Calculated properties

With r2SCAN+rVV10, we obtain for Pm-3m Ni3Ge(100) on P21/c TaON(100) a minimum interfacial distance of 1.90 angstrom and a dipole potential step across the interface of -0.04 eV.